DFT-r2SCAN gives NiAs-type vanadium monotelluride (P6_3/mmc, hexagonal) a magnetic moment of 0.00 Bohr magnetons per atom.
r²SCAN+rVV10 predicts that InBi9Sb2 (P-3m1) has a calculated electronic band gap of 0.00 eV.
phonons alone in r²SCAN, at 300 K gives monoclinic Be5Ti4Si3 (Pm, monoclinic) (spin-orbit: if heavy) a phonon-limited electrical resistivity at 300 K of 32.94 uOhm cm and a r2SCAN electron mean free path at 300 K, including any spin-orbit correction of 5.6 nm.
DFT-r2SCAN gives NaSr3CBr3 (I4132) a magnetic moment of 0.00 Bohr magnetons per atom.
DFT-r2SCAN predicts that rhombohedral Ta4Hg3O12 (R3, rhombohedral) has a bulk modulus B of 106 GPa.
r²SCAN+U gives monoclinic Mn6PbBa7O20 (Cm, monoclinic) a density of 6.33 g/cm^3 and an energy above the convex hull of competing phases of 24 meV per atom.
r²SCAN+rVV10 gives monoclinic NbAgCs2Te4 (C2, monoclinic) a formation energy from the elements of -0.81 eV atom⁻¹.
DFT-r2SCAN gives the (111) surface of ScAsO4 (Cmmm) an ionisation energy of 7.53 eV.
DFT-r2SCAN gives tetragonal Al2MgSc (P4/mmm, tetragonal) an elastic shear modulus of 66 GPa and an E of 153 GPa.
DFT-r2SCAN predicts that rhombohedral InCaF3 (R3m, rhombohedral) has a density of 4.01 g/cm^3, an energy above the convex hull of competing phases of 104 meV per atom and a cohesive energy of 4.62 eV atom⁻¹.
DFT-r2SCAN predicts that a (110) slab of L12 Fe3Ge has a surface formation energy of 2.06 J/m2.
r²SCAN+rVV10 predicts that monoclinic NbK3O4 (P2/c, monoclinic) has a V/N of 15.8 Å3/atom.